Simulation summary

With r²SCAN, we obtain for an O atom (bonded to 1 Ga and 3 Zn; 3.00 Å from the defect) at interstitial H (charge -1; as a hydroxyl; nearest metals Zn at 2.5 Å, In at 2.6 Å, Zn at 2.6 Å, Zn at 2.9 Å and Zn at 3.0 Å) in amorphous In-Ga-Zn oxide (In:Ga:Zn = 1:1:2) (remark: such values missed their lab check; a learned potential made the glass; it may ionize in a larger cell; metals trap two of the electrons, and in HSE06 such forms are almost never as stable as charge +1; includes a lasting rearrangement of the glass) an oxygen-17 quadrupolar coupling C_Q of -1.01 MHz and an electric field gradient asymmetry parameter of 0.74.
Calculations on an O atom (bonded to 2 In and 1 Zn; 2.72 Å from the defect) at interstitial H (charge +1; as a hydroxyl; nearest metals In at 2.6 Å, In at 2.6 Å, In at 2.7 Å, Ga at 2.8 Å and Ga at 2.8 Å) in low-density amorphous structure of InGaZnO$_{4}$ at 5.53 grams per cubic centimetre with LAK on r²SCAN geometries (remark: such values missed their lab check; a learned potential made the glass; includes a lasting rearrangement of the glass) yield an oxygen-17 quadrupolar coupling C_Q of 4.82 MHz.
With LAK on r²SCAN geometries, we obtain for an O atom (bonded to 2 In and 2 Zn; to 3 In and 1 Zn without the defect; 2.35 Å from the defect) at an O vacancy holding two H (charge +2; as one H on metal and a hydroxyl; the missing O was bonded to 2 In and 1 Zn; nearest metals Zn at 1.9 Å, In at 2.0 Å, In at 2.3 Å, In at 3.2 Å and In at 3.4 Å) in non-crystalline In-Zn oxide of metal composition In:Zn = 1:1 (remark: such values missed their lab check; a learned potential made the glass) an oxygen-17 quadrupolar coupling C_Q of 2.97 MHz.
Calculations on an O atom (bonded to 4 In; 3.79 Å from the defect) at an O vacancy holding one H (charge +1; as H on metal; the missing O was bonded to 4 In; nearest metals In at 2.0 Å, In at 2.4 Å, In at 2.5 Å, In at 2.6 Å and In at 3.2 Å) in non-crystalline In-Ga oxide of metal composition In:Ga = 3:1 with HSE06 on r²SCAN geometries (remark: such values missed their lab check; a learned potential made the glass) yield an oxygen-17 quadrupolar coupling C_Q of -2.10 MHz.